Simulation summary

With r2SCAN on HSE06 geometries, we obtain for a platinum dopant on a gallium site in gallium arsenide (GaAs) (charge 0, spin 3/2, about Td symmetry, nucleus: As with 1 Pt at 2.44 Å and 3 Ga at 2.45 to 2.46 Å, 2.44 Å from the atom with the most spin, mean of 4 alike) (remark: the ground state is unsure; the isotropic part lacks core polarization; in a test radical the isotropic part was over 25% off the all-electron value) a Fermi contact hyperfine constant of ⁷⁵As of 65.3 MHz and an axial hyperfine interaction parameter b for ⁷⁵As (where A∥ = a + 2b) of 20.8 MHz.